Calculated properties

compound, symmetry, theory, result
RhSbO₄, "I4₁md, No. 109", DFT-r2SCAN, calculated band gap 0.74 eV
Mn₂PdF₆, "Cm, No. 8", r²SCANh, net magnetic moment μ 0.00 μB/atom